Simulation summary

crystal; symmetry; theory; remark; energy of mixing from SrClBr and CaClBr in the P21/m structure [meV/atom]
Br4Ca3Cl4Sr; #8; r2SCAN+SOC; doubtful: it includes the strain energy of another functional's geometry; 4.048